With r²SCAN+rVV10, we obtain for CuGa2RhS5 (Cmc21) an average volume per atom of 18.8 A^3/atom.
With r²SCAN, we obtain for Hf3O4 (C2/c) an average volume per atom of 13.2 A^3/atom.